First-principles data

Ba2Ge2AsP3 [C2] by PBEsol+D3(BJ) -> cell volume per atom 25.0 Å^3/atom
Al4GaInSb4As2 [Cm] by DFT (PBEsol) -> cell volume per atom 27.9 Å^3/atom